{"compound": "SmNiRuGe2", "space_group": "I-4m2", "method": "MVS", "average DOS within approximately ±0.2 eV of the Fermi level [states/eV per atom]": 1.186, "spin polarization near EF [%]": 64.63, "largest local spin magnetic moment μ_spin [Bohr magnetons]": 5.348}
{"compound": "LaPd4Zn", "space_group": "Cmmm", "method": "RPA@r²SCAN", "formation energy per atom [eV/atom]": -0.7}
{"compound": "CaRuC", "space_group": "P4/nmm", "system": "at 3 gigapascals", "method": "r²SCAN+SOC", "V/N [Å³/atom]": 18}
{"compound": "ScPt2Cu", "space_group": "P4/mmm", "method": "r²SCAN", "V/N [Å³/atom]": 15}
{"compound": "Cs2MgCdAg2S4", "space_group": "C222", "method": "HSEsol", "theoretical lowest direct band-gap energy E_dir [eV]": 3.154, "median optical excitation energy [eV]": 6.793}
{"compound": "KAlS2", "space_group": "C2", "method": "PET-MAD-S 1.6 (machine-learned potential)", "remark": "without LO-TO splitting", "highest-frequency Γ mode without LO–TO splitting [cm^-1]": 535}
{"compound": "MnSe", "space_group": "P-3m1", "system": "(0001) in-plane biaxial strain of -1%", "method": "r²SCAN+rVV10", "lowest photon energy hν with α ≥ 10 μm⁻¹ [eV]": 2.469, "reflectivity at 589 nm [%]": 26.23, "refractive index at 589 nm": 3.088, "extinction coefficient κ (λ = 589 nm)": 0.178, "refractive index at 193 nm": 2.395, "extinction coefficient κ (λ = 193 nm)": 1.537, "experiment": "unstrained MnSe (Fm-3m): refractive index 3.12 (at 589 nm)"}
{"compound": "Al2PAs", "space_group": "Pmn2_1", "system": "-2.4% axial strain in the [010] direction", "method": "OFR2", "harmonic average of the effective mass of holes over crystal directions [mₑ]": 0.403}
{"compound": "La8As4Sb3P", "space_group": "I4/mmm", "method": "r²SCAN", "a-axis lattice constant [Å]": 8.940, "unit cell dimension c [Å]": 12.65, "crystallographic density Dx [g cm⁻³]": 5.937, "average nearest-neighbor distance [Å]": 3.129, "d_min(P–first shell) [Å]": 3.074, "distance from P to its farthest first-shell neighbor [Å]": 3.083}
{"compound": "C16H11IO", "space_group": "P1", "system": "at 1 gigapascals", "method": "r²SCAN+D3(BJ)", "theoretical lowest direct band-gap energy E_dir [eV]": 2.158}
{"compound": "Ge5STe4", "space_group": "R-3m", "method": "HSE06", "remark": "doubtful: it includes the strain energy of another functional's geometry", "formation energy per atom [eV/atom]": 0.0}
{"compound": "MoCoPt2", "space_group": "Pmm2", "system": "spins up-up-down-down", "method": "HSE06", "average DOS within approximately ±0.4 eV of the Fermi level [states/eV per atom]": 0.393, "largest local spin magnetic moment μ_spin [Bohr magnetons]": 2.388}
{"compound": "Cs2FeBrF6", "space_group": "I4/mmm", "system": "non-spin-polarized", "method": "r²SCAN", "total energy with respect to the ferromagnetically initialised solution [meV per Fe atom]": 2406}
{"compound": "NaTl2TaSe4", "space_group": "I-42m", "method": "GAM", "harmonic average of the effective mass of holes over crystal directions [mₑ]": 1.022, "isotropic shear modulus μ (Hill approximation) [GPa]": 5.27, "E_VRH [GPa]": 14.33, "elastic stiffness constant C11 [GPa]": 31.61, "elastic stiffness constant C12 [GPa]": 11.56}
{"compound": "Zn2Ge2PAs3", "space_group": "P1", "system": "+2% uniaxial strain along [100]", "method": "r²SCAN", "a-axis lattice constant [Å]": 6.976, "lattice parameter b [Å]": 6.872, "unit cell dimension c [Å]": 7.896, "crystallographic density Dx [g cm⁻³]": 4.973, "average nearest-neighbor distance [Å]": 2.385, "d_min(As–first shell) [Å]": 2.378}
{"compound": "KNaNb2O6", "space_group": "Cm", "method": "r²SCAN", "average electron effective mass [mₑ]": 0.57}